Simulation summary

HSE06 ΔSCF gives an N atom (bonded to 4 Si at 1.75 to 1.99 Å; 2.8 Å from the defect's centre; 4.2 Å into the amorphous Si3N4 from the interface at the N face (000-1) of Al0.25Ga0.75N) at interstitial H (charge +1; 4.7 Å into the amorphous Si3N4 from the interface at the N face (000-1) of Al0.25Ga0.75N) in a stack of Si3N4 on the polar faces of Al0.25Ga0.75N (remark: atoms' shifts narrowly missed their lab check; one small model of the interface; includes this model's interface dipole) a N 1s core-level shift (CLS) from the mean binding energy inside the Al0.25Ga0.75N in the absence of the defect of 1.96 eV.
RPBE ΔSCF on r²SCAN+rVV10 geometries gives an N atom (in NH2; bonded to 2 H, and to 2 Cu of the surface; one of 2 alike) of the adsorbed product of the step N2H4 → NH2* + NH2* (N2H4 dissociates at its N-N bond) on bare Cu(110) (coverage 0.93 per nm²) (remark: not checked against measurements; the product may have lower forms) a vacuum-referenced N 1s binding-energy shift (work function of the adsorbate-free surface added) vs. gas-phase N2H4 (N bonded to 2 H and N) of -3.92 eV.
r²SCAN ΔSCF on HSE06 geometries gives an N atom (bonded to 1 Al at 1.89 Å and 3 Ga at 1.95 to 1.96 Å; 3.2 Å from the defect's centre; 1.0 Å into the Al0.25Ga0.75N from the interface at the Ga face (0001) of GaN) at an N vacancy (charge 0; spin moment 1 μB; 1.6 Å into the GaN from the interface at the Ga face (0001) of GaN) in a stack of pseudomorphic Al0.25Ga0.75N on GaN(0001) (remark: atoms' shifts narrowly missed their lab check; one small model of the interface; the alloy is an ordered stand-in; the mean of any spin-split line; includes this model's interface dipole) a N 1s core-level shift (CLS) from the mean binding energy inside the GaN in the absence of the defect of -0.19 eV.
PBEsol ΔSCF on r²SCAN geometries gives a substitutional potassium impurity at the aluminum site (KAl) in AlN (charge -2, atom: N with 3 Al at 1.79 to 1.80 Å and 1 K at 2.37 Å, 2.4 Å from the defect) (remark: such values missed their lab check) a change in nitrogen 1s binding energy from its perfect-crystal value of -2.33 eV.
HSE06 ΔSCF on r²SCAN+rVV10 geometries predicts that an N atom (bonded to 3 C, and to Zn of the surface) of intact adsorbed (3-dimethylaminopropyl)dimethylindium on a-InGaZnO4 with OH coverage of 6.9 nm⁻² (coverage 0.86 per nm²) (remark: not checked against measurements; one small patch, and a learned potential made the glass; the surface is metastable, as it has a lower form; partly dissociated, with a bond stretched by over 18%; a bond of the surface opens) has a core-level N 1s binding-energy shift (relative to N bonded to 3 C and In in gaseous InMe2(dmp)) of -0.61 eV.
HSE06 ΔSCF on r²SCAN+rVV10 geometries predicts that an N atom (in C4H13HfN2O; bonded to 2 C and Hf) of the adsorbed product of the step O-Hf(NMe2)3* + H2O → O-Hf(NMe2)2(OH)* + HNMe2 (earlier: Hf(NMe2)4 binds at O-H and loses NMe2 as HNMe2) on a-HfO2 with OH coverage of 6.7 nm⁻² (coverage 0.84 per nm²) (remark: not checked against measurements; one small patch, and a learned potential made the glass; the product may have lower forms) has a N 1s BE shift from N attached to 2 C and one Hf in TDMAHf vapor of -0.55 eV.
HSE06 ΔSCF gives an N atom (bonded to 3 Si at 1.74 to 1.82 Å; 3.5 Å from the defect's centre; 1.9 Å into the amorphous Si4O5N2 from the interface) at a Si dangling bond (backed by three Si, a centre of the Pb family) with P in place of the Si (charge 0; 0.9 Å into the Si from the interface) in a stack of Si4O5N2 on Si(001) (remark: atoms' shifts narrowly missed their lab check; one small model of the interface) a N 1s CLS vs. mean BE inside defect-free a-Si4O5N2 of 0.09 eV.
RPBE ΔSCF on r²SCAN+rVV10 geometries predicts that an N atom (bonded to 2 C and Zr, and to Ru of the surface; one of 2 alike) of intact adsorbed ZrCp(NMe2)3 on Ru(0001) (clean surface) (coverage 0.99 per nm²) (remark: not checked against measurements; partly dissociated, with a bond stretched by over 18%) has a core-level N 1s binding-energy shift (relative to N bonded to 2 C and Zr in gaseous ZrCp(NMe2)3, a mean over 3 such atoms, after adding the adsorbate-free surface's work function) of 0.75 eV.